Calculated properties

| Formula | Case | Functional | Remark | N$_{s}$↑ − N$_{s}$↓ in the atom's PAW sphere [electrons] | p-electron spin moment of the atom within its PAW sphere [electrons] | d-orbital spin population in the atom's PAW sphere [electrons] |
|---|---|---|---|---|---|---|
| underdense amorphous InGaZnO$_{4}$ of density 5.53 g/cm³ | Ga atom (neighbours O at 1.83, 1.83, 1.85 and 1.88 Å; nearest metal Zn at 3.06 Å; 3.59 Å from the defect) at interstitial H (charge 0; as H on metal; nearest metals Zn at 1.7 Å, Zn at 1.8 Å, Ga at 3.1 Å, Zn at 3.4 Å and Ga at 3.6 Å) | HSE06 on r2SCAN geometries | a learned potential made the glass; the structure isn't a minimum in HSE06; this form is never the stable one in HSE06 | -0.003 | -0.003 | 0.002 |